DFT results

Crystal  Symmetry  Theory  Result
RaPdPoO6  P312  r2SCAN + spin-orbit coupling  r²SCAN energy gap with spin-orbit interaction 1.79 eV
TlF  P4/nmm  r2SCAN+rVV10  average Bader volume per Tl atom 26.9 Å3; average Bader volume per F atom 13.8 Å3
BaSrB2O5  P2_1/c  r2SCAN  electron DOS effective mass 0.51 m_0; effective density of states in the conduction band at 300 K 9.1e+18 cm^-3; ΔE to next CB 0.15 eV; hole effective mass m_p* 11 m_0; hole density-of-states effective mass 11 m_0; VB effective density of states at 300 K 9.7e+20 cm^-3
C4N4S4Cl2  Pbca  r2SCAN+rVV10  C–N nearest-neighbor distance 1.29 angstrom; N–S nearest-neighbor distance 1.63 angstrom; C–Cl nearest-neighbor distance 1.71 angstrom; C–S nearest-neighbor distance 1.75 angstrom